Simulation summary

formula  system  functional  remark  energy of the uncleaved crystal above the bulk monoclinic phase (space group P21/c) [meV per cation]
a free-standing (001) film of 6 cation layers cut from polar orthorhombic (Pca21) ZrO2  polar axis c, with 1 HCl taken up on each face per 27 Å² cell, faces named by its polarization as cut  one-shot HSE06 on r2SCAN+rVV10 orbitals and geometries  not checked against measurements  62.4
substrate-free HfO2 film with a thickness of 6 cation layers, cut parallel to the (001) plane of the polar Pca21 crystal  c as polar axis, both surfaces Cl-substituted, each with 1 × (2 Cl for one O) per 26 Å², P+ and P− faces as cut  LDA on r2SCAN+rVV10 geometries  not checked against measurements  48.6